Computed values

C2H2 adsorption complex on OH-covered amorphous Al2O3, with 7.2 OH groups/nm², adsorbed without dissociation, 0.90/nm² by r2SCAN+rVV10 (remark: one small patch, and a learned potential made the glass; the surface is metastable, as it has a lower form; at best metastable, as a reacted form is lower in r2SCAN+rVV10) => nearest nonbonded approach of adsorbate C to surface Al 2.78 angstrom, largest adsorption-induced change in C-H bond length 0.009 angstrom, largest change in C–C bond distance upon adsorption 0.004 angstrom